Computed values

When Pt2S2SeTe (C2/m) is calculated with rev-vdW-DF2, the formation energy is -0.38 eV/atom.